tetragonal lithium cadmium arsenide (LiCdAs) [No. 129] was studied in r²SCAN, where its mass per unit volume equals 5.13 g/cm^3, its energy relative to the most stable decomposition products equals 143 meV/atom and its atomization energy per atom equals 2.29 eV/atom.